DFT results

| compound | system | functional | remark | ω_min of the three Br vibrational modes in the frozen-host approximation [cm⁻¹] | intermediate of the three vibrational eigenfrequencies of the Br atom in a static host [cm⁻¹] | highest of the three normal-mode frequencies of bromine in a rigid host [cm⁻¹] |
|---|---|---|---|---|---|---|
| additional Br atom in a-W2N | in one cell, at the most stable site, with nearby atoms W 2.59, W 2.59, N 2.84, N 2.90, N 2.95, N 2.96, W 2.97 Å away | DFT-r2SCAN | a most stable site has a host atom moved to another place, and a lower one may have been missed; a learned potential made the glass | 148 | 186 | 192 |